Simulation summary

TiW2 (space group C2/m), (100) facet, t_film = 7.8 Å | r2SCAN | computed E_gap: 0.00 eV